{"compound": "HfZrTiNi4AsP3", "space_group": "No. 6", "method": "PBEsol", "energy of mixing from HfZrTiNi4As4 and HfZrTiNi4P4 in the Pm structure [meV/atom]": -13.63}
{"compound": "NbVW2O10", "space_group": "C2", "method": "PBEsol", "remark": "doubtful: the cell and its end members may not have kept one structure", "energy of mixing from NbWO5 and VWO5 in the C2/c structure [meV/atom]": 31.19}
{"compound": "TiAgCuAl9 intermetallic", "space_group": "No. 99", "system": "neutral Ag-on-Al antisite defect (AgAl) (next to 8 Al and 4 Ti), 24 atoms per supercell, pure elements as reference", "method": "r2SCAN", "defect formation energy [eV]": 0.7}
{"compound": "Sr2NiCuP2 (strontium nickel copper phosphide)", "space_group": "No. 187", "system": "(11-20) facet, thickness t = 9.9 Å", "method": "rMS-RPBEl", "work function [eV]": 3.0}
{"compound": "Ir3Si (iridium silicide)", "space_group": "No. 140", "system": "Cd incorporated on the Ir sublattice (CdIr) (12-fold site), 4.17% Cd doping", "method": "PBEsol", "density of states within about 0.4 eV of the Fermi level [states/eV per atom]": 0.514}
{"compound": "CaHfO3 (calcium hafnium oxide)", "space_group": "No. 148", "system": "(10-11) facet, thickness t = 9.1 Å", "method": "PBEsol", "ionization energy [eV]": 5.2}
{"compound": "Al3AsSb2", "space_group": "No. 119", "system": "Ge incorporated on the As sublattice (GeAs), 1/9 substitution", "method": "PBEsol", "remark": "doubtful", "net spin moment of the cell [μB]": 0.221, "largest spin moment on one atom [μB]": 0.029}
{"compound": "BaCaZn intermetallic", "space_group": "No. 107", "system": "(1 1 0) facet, thickness t = 13.6 Å", "method": "r²SCAN+SOC", "work function [eV]": 2.6}